Computed values

When YRuGa [P-6m2] is calculated with PBEsol, the lowest optical phonon frequency at Γ (imaginary shown as negative) is 113.8 cm⁻¹.

We ran PET-MAD-S 1.6 (machine-learned potential) on In5Sb3Te3 [Pmm2, no. 25] and found that its lowest optical phonon frequency at Γ (imaginary shown as negative) is 26.52 cm⁻¹.

We ran r²SCAN on Ni4PtZr [F-43m, no. 216] and found that its lowest optical phonon frequency at Γ (imaginary shown as negative) is 126.3 cm⁻¹.

We ran Stillinger-Weber (force field) on Hg2SSe4Zn3 [R3m, no. 160] and found that its lowest optical phonon frequency at Γ (imaginary shown as negative) is 33.26 cm⁻¹.